crystal	system	functional	remark	⁶⁷Zn quadrupole coupling C_Q (eQV_zz/h) [MHz]
amorphous gallium zinc oxide with an atomic Ga:Zn ratio of 1:5	Zn atom (bonded to 4 O at 1.90 to 2.16 Å), non-defective cell, melt-quench realization 6	HSE06 on r²SCAN geometries	such values missed their lab check; a learned potential made the glass	-19.9
amorphous Ga-Zn oxide (Ga:Zn = 1:2)	Zn atom (bonded to 3 O; to 4 O without the defect; 2.49 Å from the defect) at an O vacancy (charge +2; the missing O was bonded to 1 Ga and 3 Zn; nearest metals Zn at 2.5 Å, Zn at 2.7 Å, Zn at 2.8 Å, Zn at 2.9 Å and Ga at 3.0 Å)	HSE06 on r²SCAN geometries	such values missed their lab check; a learned potential made the glass; includes a lasting rearrangement of the glass	59.4